formula; symmetry; case; lab value; method; remark; result
ordered ZrSn0.5Si0.5O4; I-4m2; -; -; HSE06@PBE; -; calculated bandgap 5.19 eV
WO3; Pm-3m; +0.8% biaxial strain in the (111) plane; -; PBEsol; -; "elastic strain energy 1.415 meV atom⁻¹; ⟨σ∥⟩ (tension positive) 2.404 GPa"
Sc2CrO5; Cmc21; -; -; PBE+U; -; ΔHf -3.19 eV atom⁻¹
RhCuAl2; P4/mmm; +2% biaxial strain in the (001) plane; -; PBEsol; -; cell volume per atom 13.3 Å^3/atom
PbZrO3; P4mm; -; PbZrO3 (Pbam): density = 8.3 g/cm³; r2SCAN; doubtful; "mass density 7.857 g cm⁻³; unit cell dimension c 4.277 Å"
BAlPSb; Pmm2; -; -; PBE; without LO-TO splitting; top zone-centre optical mode 571 1/cm
GePbCSn; P3m1; -; -; PBEsol; doubtful: it includes the strain energy of another functional's geometry; ΔHf 0.75 eV atom⁻¹
ordered Na0.5Li0.5H; P4/mmm; +1% biaxial strain in the (001) plane; -; PET-OMAD-S+D3(BJ) (machine-learned potential); -; "elastic strain energy 0.441 meV atom⁻¹; ⟨σ∥⟩ (tension positive) 0.634 GPa"